Simulation summary

Crystal & Space group & System & Theory & Mean radial displacement of the defect's first coordination shell (positive outward) [Å] & Largest displacement of a host atom [Å] \\
\hline
LaPt₂AlSi & P4/nmm & neutral platinum vacancy (4-fold site), 40-atom supercell & r²SCAN & 0.042 & 0.071 \\
MgPd₃P & P-1 & neutral palladium antisite on the phosphorus site, 30-atom supercell & r²SCAN & 0.208 & 0.825 \\
Li₂In₂SiS₆ & Cc & neutral lithium antisite on the silicon site, 44-atom supercell & HSE & 0.160 & 1.419 \\
Y₃Al₄Ge₂ & P31m & neutral aluminum antisite on the germanium site, 27-atom supercell & r²SCAN & -0.003 & 0.045 \\
NbRu2Cu & P4/mmm & neutral Ru vacancy, 32-atom cell & r²SCAN & -0.013 & 0.092 \\
AgCu2 & Cm & neutral Ag vacancy (site 1 of 3), 36-atom cell & r²SCAN & -0.052 & 0.157 \\
Ge₂Bi₂STe₄ & R3m & neutral tellurium vacancy (next to 3 Bi), 36-atom supercell & r²SCAN+rVV10 & -0.120 & 0.223 \\
TiCoSi & P4/nmm & neutral Ti vacancy, 24-atom cell & r²SCAN & -0.021 & 0.110 \\